formula & system & theory & remark & result \\
\hline
methylated a-SiO2 (SiOCH model) with 2.8 Si-CH3 and 1.4 OH per nm² & reaction OH* + HCOOH → O2CH* + H2O, 1.45 nm² cell & r2SCAN+rVV10 & one patch of a glass that a learned potential made; the slab may have a lower form & length of the new Si-O bond in the product 1.67 Å \\
amorphous Al2O3 with 7.2 OH/nm² & reaction O-H* + SiHCl3 → O-SiHCl2* + HCl, 1.11 nm² cell & r2SCAN+rVV10 & one patch of a glass that a learned potential made; other bonds change too; the slab has a lower form & length of the new Si-O bond in the product 1.57 Å \\
half-OH, half-H terminated Si(100)-(2×1) surface (one of each per dimer, every OH on the same side of the row) & etch step (*Si)2(*SiH)Si(OH) + H2O(g) → (*Si)2Si(OH)2 + *SiH2 (H2O breaking the Si-Si dimer bond), 1.18 nm² cell & r2SCAN+rVV10 & - & length of the newly formed Si-O bond in the product 1.65 Å; length of the newly formed Si-H bond in the product 1.48 Å \\
β-Si3N4(0001) slab capped with 6.0 NH2/nm² and 6.0 NH/nm² & etch step (*N)2(*NH)Si(SH) + H2O(g) → (*N)2(*NH)Si(OH) + H2S(g) (H2O replacing SH), 1.50 nm² cell & r2SCAN+rVV10 & - & length of the newly formed Si–O bond in the product 1.64 Å \\